crystal, space group, case, theory, remark, E_vac − E_VBM [eV], experimental value
NiS6F2, C2/m, "sheet, 2 layers", hybrid DFT (HSE06), not the ground state, 6.42, -
trigonal HfSnPtS6, "P312, No. 149", "two-dimensional (2D) nanosheet, 1 layer", hybrid DFT (HSE06), -, 7.16, -
triclinic BaSr2CrF8(110), "P-1, No. 2", 3.5 Å film, r2SCAN+rVV10, -, 5.04, -
orthorhombic Bi3InTe6(110), "Cmc2_1, No. 36", 9.6 Å film, SCAN+rVV10, -, 5.55, -
SrThBr6, -, sheet, DFT (r2SCAN), -, 6.95, -
wolframite-type gallium orthoniobate(001), -, 12.4 Å film, DFT (LDA), -, 7.16, -
LaScAl2O6, Imm2, "(100) surface, 5.3 Å film", DFT (PBEsol), "doubtful: the cells may differ in a second way, such as a distortion that only some of them made, so their differences needn't come from the stated change", 5.03, -
trigonal NaPdO6I(11-20), "P312, No. 149", 7.7 Å film, DFT (PBEsol), -, 6.48, -
orthorhombic Ga3NP2(010), "Imm2, No. 44", 5.5 Å film, HSEsol, -, 6.08, -
In2AlAs2Sb, I-4m2, "(100) surface, 8.6 Å film", hybrid DFT (HSE06), -, 5.05, -
monoclinic MgV2Cl6, "C2/m, No. 12", "two-dimensional (2D) nanosheet, 2 layers", HSE12, not the ground state, 6.91, -
tetragonal Ga2GeS(110), "I-42d, No. 122", 15.8 Å film, PBEsol+D3, -, 4.85, -
tetragonal Ba2MgS2I2(100), "I4/mmm, No. 139", 5.0 Å film, hybrid DFT (HSE06), -, 6.25, -
Rb2UO4, I4/mmm, "(100) surface, 4.3 Å film", DFT (r2SCAN), -, 4.01, -
orthorhombic ordered Mg0.4Zn0.6S(100), "Imm2, No. 44", 5.8 Å film, HISS, -, 7.15, -
NbSe2I2, -, "neutral selenium vacancy defect (site 1 of 2) in a sheet, 30-atom cell", DFT (r2SCAN), doubtful, 5.43, -
orthorhombic Rb2VCl3F(100), "Immm, No. 71", 4.2 Å film, HISS, not the ground state, 5.38, -
RhClI2, -, "substitutional tellurium impurity at the iodine site in a sheet, 1 in 16", DFT (r2SCAN), doubtful, 6.01, -
cubic barium difluoride(110), "Fm-3m, No. 225", 4.3 Å film, hybrid DFT (HSE06), -, 8.26, -
rhombohedral HfTiNi2Si2(11-20), "R3m, No. 160", 4.0 Å film, hybrid DFT (HSE06), -, 4.07, -
orthorhombic strontium nickelate(001), "Pnma, No. 62", 5.3 Å film, hybrid DFT (HSE06), -, 6.42, -
cubic thallium monochloride(001), "Fm-3m, No. 225", 12.7 Å film, DFT (PBEsol), -, 5.41, -
plumboselite (Pb3SeO5), "Cmc2_1, No. 36", "two-dimensional (2D) nanosheet, 1 layer", HISS, -, 6.46, -
anti-PbCl2-type dirubidium telluride(010), -, 5.5 Å film, DFT (PBEsol), -, 2.57, Rb2Te (phase not stated): ionisation energy 3.7 eV (photoemission threshold)
trigonal MgBe2N2(10-11), "P-3m1, No. 164", 9.1 Å film, DFT (r2SCAN), -, 4.16, -
monoclinic Zr2N2O(010), "C2/m, No. 12", 4.3 Å film, hybrid DFT (HSE06), -, 5.39, -
monoclinic barium metavanadate(010), "P2_1/c, No. 14", 10.6 Å film, LDA+U, -, 6.42, -
monoclinic Bi2Sb2S3Te3, "Pm, No. 6", "two-dimensional (2D) nanosheet, 2 layers", HSE06+D3(BJ), -, 5.45, -
monoclinic Cu2CdSiS3Se(010), "Cm, No. 8", 15.5 Å film, HISS, -, 6.80, -
monoclinic CaFeO2Cl(100), "C2/m, No. 12", 14.1 Å film, DFT (r2SCAN), not the ground state, 5.49, -
diarsenic triselenide, -, two-dimensional (2D) nanosheet, hybrid DFT (HSE06), -, 5.75, -
Si, P21/m, "(100) surface, 14.2 Å film, hydrogen-capped", DFT (r2SCAN), doubtful: the cell isn't fully relaxed, 5.09, -